Computed values

formula; system; method; remark; ε(+2/0) − E_VBM, a-Si3N4 [eV]; ε(0/-1) − E_VBM, a-Si3N4 [eV]
an O vacancy near the interface of SiO2 on Si3N4 (model 2); 2.2 Å into the amorphous SiO2 from interface 1, at a site bonded to 2 Si; HISS; "one site in one model; the same calculation in HSE06 missed its lab check"; 0.71; 4.73